Q: What does r2SCAN+rVV10 give for trigonal Ta2C(0001)/hexagonal NbAu2(10-10)?
A: The work per unit area to separate the interface into two free surfaces is 5.17 J m⁻², the shortest interatomic distance across the interface is 2.76 Å and the work function of Ta2C minus that of NbAu2 is 0.939 eV.

Q: What does r2SCAN+rVV10 give for trigonal SrSb2O6(11-20)/monoclinic ZrSe3(001)?
A: The work per unit area to separate the interface into two free surfaces is 0.293 J m⁻², the shortest interatomic distance across the interface is 2.93 Å and the interface dipole barrier is 0.601 eV.

Task: estimate the r2SCAN+rVV10 result for the Sb(0001)/ZrC(001) (rock salt structure) interface.
Answer: reversible work per unit area to separate the interface into two free surfaces 0.710 J m⁻², Wad (capped at 2γ_metal) 0.601 J m⁻², Young's contact angle 0 degrees and interfacial distance 2.71 Å

Q: What does r2SCAN+rVV10 give for rhombohedral Sb2Te3(0001)/monoclinic LuTaO4(010)?
A: The work per unit area to separate the interface into two free surfaces is 0.316 J m⁻², the shortest interatomic distance across the interface is 3.28 Å and the interface dipole barrier is -0.195 eV.

Q: What does r2SCAN+rVV10 give for 413 MAX phase AlTi4N3(0001)/orthorhombic Zn2SnO4(011) [spinel (111)], fit 2 (remark: this method failed a lab check: work of separation)?
A: The work per unit area to separate the interface into two free surfaces is 4.81 J m⁻².

Task: estimate the r2SCAN+rVV10 result for rock-salt GdSb(100)/cubic RuAl(100), fit 4.
Answer: work per unit area to separate the interface into two free surfaces 4.29 J m⁻², shortest interatomic distance across the interface 2.67 Å and work function of GdSb minus that of RuAl -0.453 eV

Task: estimate the r2SCAN+rVV10 result for I-42m Cu2HgSiTe4(001) on C2/c Li3TaO4(001).
Answer: work per unit area to separate the interface into two free surfaces 0.603 J m⁻², shortest interatomic distance across the interface 1.95 Å and interface dipole barrier 0.165 eV

Task: estimate the r2SCAN+rVV10 result for hexagonal AuSn(10-11)/orthorhombic Ru2Si(010).
Answer: work per unit area to separate the interface into two free surfaces 2.52 J m⁻², shortest interatomic distance across the interface 2.50 Å and work function of AuSn minus that of Ru2Si -0.564 eV

Q: What does r2SCAN+rVV10 give for rhombohedral ZnPdF6(0001)/rhombohedral Al2O3(0001), fit 2?
A: The work per unit area to separate the interface into two free surfaces is 1.97 J m⁻², the shortest interatomic distance across the interface is 1.92 Å and the interface dipole barrier is 1.82 eV.

Q: What does r2SCAN+rVV10 give for the Tl(0001)/CaCO3(10−14) (calcite structure) interface (remark: this method failed a lab check: a work of adhesion's change between two substrates)?
A: The reversible work per unit area to separate the interface into two free surfaces is 0.340 J m⁻², the Wad (capped at 2γ_metal) is 0.336 J m⁻² and the Young's contact angle is 106 degrees.

Q: What does r2SCAN+rVV10 give for fcc Pt(111)/tetragonal Sr4As2O(001) (remark: this method failed a lab check: work of separation)?
A: The work per unit area to separate the interface into two free surfaces is 1.87 J m⁻².

Task: estimate the r2SCAN+rVV10 result for monoclinic Sr2B2O5(001)/trigonal BaSb2O6(10-11), fit 2.
Answer: work per unit area to separate the interface into two free surfaces 1.06 J m⁻², shortest interatomic distance across the interface 2.05 Å and interface dipole barrier -1.68 eV

Q: What does r2SCAN+rVV10 give for cubic LaMg2(100)/tetragonal TiAlN2(001) [rock salt (100)]?
A: The work per unit area to separate the interface into two free surfaces is 1.44 J m⁻², the shortest interatomic distance across the interface is 2.53 Å and the work function of LaMg2 minus that of TiAlN2 is 1.31 eV.

Q: What does r2SCAN+rVV10 give for fluorite-type NiSi2(111)/orthorhombic Ca3VN3(010) (remark: this method failed a lab check: work of separation)?
A: The work per unit area to separate the interface into two free surfaces is 1.52 J m⁻².

Task: estimate the r2SCAN+rVV10 result for pyrite-type RuTe2(100)/trigonal HfSe2(0001).
Answer: work per unit area to separate the interface into two free surfaces 0.272 J m⁻², shortest interatomic distance across the interface 3.39 Å and interface dipole barrier -0.287 eV

Task: estimate the r2SCAN+rVV10 result for tetragonal Ti5Si4(001)/cubic SrTl(111).
Answer: work per unit area to separate the interface into two free surfaces 1.82 J m⁻², shortest interatomic distance across the interface 2.62 Å and work function of Ti5Si4 minus that of SrTl 0.135 eV

Task: estimate the r2SCAN+rVV10 result for fcc Cu(111)/CaCu5-type ThIr5(0001), fit 3.
Answer: work per unit area to separate the interface into two free surfaces 4.38 J m⁻², shortest interatomic distance across the interface 2.56 Å and work function of Cu minus that of ThIr5 -0.770 eV

Q: What does r2SCAN+rVV10 give for trigonal CaCd2Sb2(0001)/tetragonal Sr3Ti2O7(001)?
A: The work per unit area to separate the interface into two free surfaces is 0.869 J m⁻², the shortest interatomic distance across the interface is 2.28 Å and the interface dipole barrier is 2.04 eV.

Task: estimate the r2SCAN+rVV10 result for hexagonal WN(10-12)/hexagonal WC(10-10), fit 2.
Answer: work per unit area to separate the interface into two free surfaces 7.32 J m⁻², shortest interatomic distance across the interface 1.92 Å and work function of WN minus that of WC -1.10 eV

Task: estimate the r2SCAN+rVV10 result for bcc V(110)/zinc-blende ZnTe(110) (remark: this method failed a lab check: work of separation).
Answer: work per unit area to separate the interface into two free surfaces 2.21 J m⁻²

Task: estimate the r2SCAN+rVV10 result for α-Ta(110)/orthorhombic NdRhO3(001) (remark: this method failed a lab check: work of separation).
Answer: work per unit area to separate the interface into two free surfaces 5.13 J m⁻²

Q: What does r2SCAN+rVV10 give for Fm-3m Ag(100) on Fd-3m Ti2C(100)?
A: The work per unit area to separate the interface into two free surfaces is 2.01 J m⁻², the shortest interatomic distance across the interface is 2.44 Å and the work function of Ag minus that of Ti2C is 0.475 eV.

Q: What does r2SCAN+rVV10 give for bcc K(110)/post-perovskite CaPtO3(110) (remark: this method failed a lab check: work of separation)?
A: The work per unit area to separate the interface into two free surfaces is 2.09 J m⁻².

Q: What does r2SCAN+rVV10 give for chalcopyrite MgGeAs2(101)/monoclinic Te2O5(001)?
A: The work per unit area to separate the interface into two free surfaces is 1.36 J m⁻², the shortest interatomic distance across the interface is 1.94 Å and the interface dipole barrier is -1.46 eV.

Task: estimate the r2SCAN+rVV10 result for fcc Au(100)/cubic CsAu(110), fit 2 (remark: this method failed a lab check: work of separation).
Answer: work per unit area to separate the interface into two free surfaces 1.22 J m⁻²

Task: estimate the r2SCAN+rVV10 result for tetragonal AlInAs2(001) [zincblende (100)]/PbFCl-type LaSF(001).
Answer: work per unit area to separate the interface into two free surfaces 0.929 J m⁻², shortest interatomic distance across the interface 2.80 Å and interface dipole barrier -0.0395 eV

Task: estimate the r2SCAN+rVV10 result for R-3m Bi3Se4(0001) on Fm-3m Cu(100), fit 4.
Answer: work per unit area to separate the interface into two free surfaces 1.57 J m⁻², shortest interatomic distance across the interface 2.38 Å and work function of Bi3Se4 minus that of Cu -0.224 eV

Task: estimate the r2SCAN+rVV10 result for fcc Pt(111)/cubic NdB6(111).
Answer: work per unit area to separate the interface into two free surfaces 3.59 J m⁻², shortest interatomic distance across the interface 2.15 Å and work function of Pt minus that of NdB6 1.72 eV

Task: estimate the r2SCAN+rVV10 result for TiSi2(010) (Cmcm)/cubic YZn(100).
Answer: work per unit area to separate the interface into two free surfaces 3.95 J m⁻², shortest interatomic distance across the interface 2.94 Å and work function of TiSi2 minus that of YZn 2.12 eV

Task: estimate the r2SCAN+rVV10 result for hexagonal YGa2(0001)/cubic ScPt3(111), fit 3.
Answer: work per unit area to separate the interface into two free surfaces 3.42 J m⁻², shortest interatomic distance across the interface 2.69 Å and work function of YGa2 minus that of ScPt3 -1.48 eV

Q: What does r2SCAN+rVV10 give for Fm-3m Al(100) on Pm-3m Ti3InN(100)?
A: The work per unit area to separate the interface into two free surfaces is 2.98 J m⁻², the shortest interatomic distance across the interface is 2.06 Å and the work function of Al minus that of Ti3InN is 0.678 eV.

Task: estimate the r2SCAN+rVV10 result for bcc Li(111)/hexagonal VB2(10-12), fit 3.
Answer: work per unit area to separate the interface into two free surfaces 2.84 J m⁻², shortest interatomic distance across the interface 2.15 Å and work function of Li minus that of VB2 -2.27 eV